low-density a-InGaZnO4 model with ρ = 4.75 g·cm⁻³, O atom (bonded to 1 In, 1 Ga and 1 Zn; 3.05 Å from the defect) at an O vacancy holding one H (charge -1; as H on metal; the missing O was bonded to 2 In, 1 Ga and 1 Zn; nearest metals Ga at 1.7 Å, Zn at 2.6 Å, In at 2.6 Å, In at 3.0 Å and Zn at 3.4 Å)
functional: LAK on r²SCAN geometries
remark: such values missed their lab check; a learned potential made the glass; it may ionize in a larger cell; metals trap two of the electrons, and in HSE06 such forms are almost never as stable as charge +1; includes a lasting rearrangement of the glass
quadrupole coupling C_Q of ¹⁷O: 4.30 MHz